{"compound": "ordered SnS1.5Se0.5", "space_group": "Imm2, #44", "system": "neutral missing Sn atom (next to 5 S and 1 Se), 24-atom supercell, referenced to the pure elements", "method": "PBEsol+D3(BJ)", "remark": "doubtful: it includes the strain energy of another functional's geometry", "defect formation energy [eV]": 3.50}
{"compound": "calcium silver phosphide (CaAgP)", "space_group": "P-62m, #189", "system": "neutral missing P atom (next to 6 Ag and 3 Ca), 27-atom supercell, referenced to the pure elements", "method": "PBE", "defect formation energy [eV]": 2.00}
{"compound": "BiSb3S3Te3", "space_group": "P1, #1", "system": "neutral interstitial Sb, 30-atom supercell, referenced to the pure elements", "method": "LDA", "remark": "doubtful: it includes the strain energy of another functional's geometry", "defect formation energy [eV]": 1.92}
{"compound": "potassium zinc phosphide (K4ZnP2)", "space_group": "R-3m, #166", "system": "neutral missing P atom, in-plane strain: +1% biaxial, plane: (0001), cell size: 28 atoms, μ_i = μ_i(pure element)", "method": "PBE", "remark": "doubtful: it includes the strain energy of another functional's geometry", "defect formation energy [eV]": 2.61}
{"compound": "HfZrN2", "space_group": "P-6m2", "system": "neutral Zr vacancy, 36-atom cell, from the pure elements", "method": "PBEsol", "defect formation energy [eV]": 4.36}
{"compound": "titanium tantalum nitride (TiTaN2)", "space_group": "P-3m1, #164", "system": "neutral Ti antisite on the Ta site, 36-atom supercell, referenced to the pure elements", "method": "MACE-MPA-0 (machine-learned potential)", "defect formation energy [eV]": -1.11}
{"compound": "RbKMg2F6", "space_group": "P4/mmm", "system": "neutral F vacancy (site 1 of 3), 30-atom cell, from the pure elements", "method": "PBEsol", "defect formation energy [eV]": 6.72}
{"compound": "4H-Ge", "space_group": "P63/mmc", "system": "neutral Ge vacancy (site 2 of 2), 32-atom cell, from the pure elements", "method": "GFN1-xTB (tight binding)", "defect formation energy [eV]": 0.78}
{"compound": "hafnium tantalum niobium carbide (Hf2TaNbC4)", "space_group": "C2/m, #12", "system": "neutral missing Hf atom (site 3 of 3), 32-atom supercell, referenced to the pure elements", "method": "r²SCAN", "defect formation energy [eV]": 6.47}
{"compound": "TaNb2Al9", "space_group": "Immm", "system": "neutral H interstitial, 36-atom cell, from the pure elements", "method": "r²SCAN", "defect formation energy [eV]": 0.67}
{"compound": "Hf4Zr2C3N3", "space_group": "Cm", "system": "neutral Hf vacancy (next to 3 C and 3 N), 24-atom cell, from the pure elements", "method": "PET-OMAD-S (machine-learned potential)", "defect formation energy [eV]": 6.13}
{"compound": "Ga8Se5S3", "space_group": "Cm", "system": "neutral S interstitial, 32-atom cell, from the pure elements", "method": "PBE+D3(BJ)", "defect formation energy [eV]": 0.26}
{"compound": "SnGeSi", "space_group": "Pm", "system": "neutral Sn-on-Si antisite (next to 2 Ge, 1 Si and 1 Sn), 24-atom cell, from the pure elements", "method": "r²SCAN", "remark": "doubtful: it includes the strain energy of another functional's geometry", "defect formation energy [eV]": -0.09}
{"compound": "Cd5ZnSe3Te3", "space_group": "Cm, #8", "system": "neutral missing Se atom (site 2 of 3), 36-atom supercell, referenced to the pure elements", "method": "r²SCAN", "defect formation energy [eV]": 2.94}
{"compound": "ordered AlAs0.5Sb0.5", "space_group": "P3m1, #156", "system": "neutral missing As atom (site 3 of 3), 48-atom supercell, referenced to the pure elements", "method": "LDA", "remark": "doubtful: it includes the strain energy of another functional's geometry", "defect formation energy [eV]": 3.82}
{"compound": "titanium mononitride", "space_group": "P63/mmc, #194", "system": "neutral interstitial C atom, 36-atom host supercell, N-rich regime", "method": "SCAN", "remark": "doubtful: it includes the strain energy of another functional's geometry", "defect formation energy [eV]": 5.78}